DFT results

Q: What does r2SCAN+rVV10 give for orthorhombic PtCs$_2$Br$_3$Cl in Amm2, No. 38?
A: The energy above the convex hull is 66 meV atom⁻¹, the cohesive energy is 3.32 eV/atom, the crystallographic density D$_x$ is 4.48 g/cm³ and the formation energy per atom including spin-orbit coupling is -1.385 eV/atom.

Q: What does DFT-r2SCAN give for monoclinic silver zinc phosphate (AgZnPO$_4$) in P2$_1$, No. 4?
A: The density-of-states mass of conduction electrons is 0.44 mₑ, the conduction band effective density of states N$_c$ at 300 K is 7.3e+18 cm^-3, the spacing of the two lowest CBs is 2.05 eV, the hole effective mass m$_h$* is 13 mₑ, the valence band DOS mass is 13 mₑ and the N$_V$ (300 K) is 1.2e+21 cm^-3.

Task: estimate the DFT-r2SCAN result for tetragonal Pt$_9$Pd$_2$Co in P4/mmm, No. 123.
Answer: V/N 14.9 Å³/atom

Q: What does DFT-HSE06 give for Tl2PbCeS4 in P2/m?
A: The calculated band gap is 0.86 eV.

Task: estimate the DFT-r2SCAN result for tetragonal MoW$_4$V$_3$ in P4/mmm, No. 123.
Answer: incompressibility 270 GPa

Q: What does DFT-r2SCAN give for CaGeF6 in Fm-3m?
A: The shear modulus μ is 27.2 GPa, the Young's modulus is 71.7 GPa, the Poisson's ratio ν is 0.32, the crystallographic density D$_x$ is 2.85 g/cm³, the B is 66.2 GPa and the universal anisotropic index is 6.9.

Q: What does r2SCAN+rVV10 give for K2AgTaS4 in Fddd?
A: The effective mass of electrons is 2.10 mₑ.

Task: estimate the r2SCAN+U result for trigonal MnCdPbF$_6$ in P$\bar{3}$1c, No. 163.
Answer: energy above the convex hull 46 meV atom⁻¹, crystallographic density D$_x$ 5.58 g/cm³ and formation energy per atom including spin-orbit coupling -2.588 eV/atom